Simulation summary

CeTi2Sn2Sb (#99) by DFT-PBE => ρ_calc 6.402 g/cc, average nearest-neighbor distance 2.984 Å, a-axis length 4.297 Å, unit-cell parameter c 8.360 Å, average Sn-site bond length (first coordination sphere) 3.008 Å